Task: estimate the PBEsol result for Sr2Bi3 (Pnna).
Answer: formation enthalpy -0.7 eV per atom

Q: What does r²SCAN+rVV10 give for the (110) facet of TaW$_4$Ir$_5$ (P4/mmm, #123) (t$_{film}$ = 5.9 Å)?
A: The γ$_{surf}$ is 4.0 J m-2.

Task: estimate the rigid-ion Morse (force field) result for the (001) facet of layered perovskite strontium orthotitanate (t$_{film}$ = 12.5 Å).
Answer: γ$_{surf}$ 0.7 J m-2

Task: estimate the rev-vdW-DF2 result for the (010) facet of YRh$_2$Bi$_2$ (Pmmn, #59) (t$_{film}$ = 7.1 Å).
Answer: electronic DOS in a window of about ±0.2 eV centered on the Fermi energy 0.754 states/eV per atom

Q: What does OFR2 give for Ca8Pd3Au3Zn2 (Fmm2)?
A: The electronic DOS in a window of about ±0.4 eV centered on the Fermi energy is 0.491 states/eV per atom.

Q: What does r2SCAN give for K$_2$SrCdBi$_2$ (P$\bar{4}$m2, #115)?
A: The density is 4.979 g/cm3, the mean nearest-neighbour (NN) spacing is 3.374 angstrom, the average distance from Sr to its 4 nearest neighbors is 3.227 angstrom and the average distance from Cd to its 4 nearest neighbors is 3.227 angstrom.

Task: estimate the LDA result for Se$_{B}$ in W$_2$FeB$_2$ (P4/mbm, #127) (sublattice concentration 1/12).
Answer: electronic DOS in a window of about ±0.4 eV centered on the Fermi energy 0.644 states/eV per atom, degree of spin polarisation around E$_F$ -28.51 %, total spin moment per cell 7.35 Bohr magnetons and maximum local spin moment 1.390 Bohr magnetons

Task: estimate the SevenNet-l3i5 (machine-learned potential) result for Ti6Sn2O (P-3m1).
Answer: stiffness matrix element C44 39.51 GPa, Voigt-Reuss-Hill Poisson ratio ν$_{VRH}$ 0.355, polycrystalline longitudinal elastic wave velocity v$_l$ 5.262 km s⁻¹, transverse wave speed c$_T$ in a polycrystalline solid 2.495 km s⁻¹ and elastic-constant Debye temperature T$_D$ 330.4 K

Task: estimate the HSE06 result for Ca substituting for Pd in TaPd (P4/nmm) (1 in 16).
Answer: electronic DOS in a window of about ±0.4 eV centered on the Fermi energy 0.527 states/eV per atom

Task: estimate the PBEsol result for Mg$_2$GeO$_4$ (magnesium orthogermanate) (I4$_1$/amd, #141).
Answer: median energy of optical excitations 10.66 eV

Task: estimate the PBEsol result for the (010) surface of BiTaO4 (Cm) (3.9 Å film).
Answer: γ$_{surf}$ 0.5 J m-2

Task: estimate the HISS result for the (110) surface of BaCuAs (I41md) (4.7 Å film) (remark: doubtful: it includes the strain energy of another functional's geometry).
Answer: γ$_{surf}$ 0.6 J m-2